formula	symmetry	system	functional	remark	highest-frequency Γ mode without LO–TO splitting [1/cm]
In₆AsP₂Sb₃	C2/m, No. 12	-	PET-OMAD-S (machine-learned potential)	without LO-TO splitting	220
α-beryllium sulfate	-	at 3 GPa	PBEsol	without LO-TO splitting	1121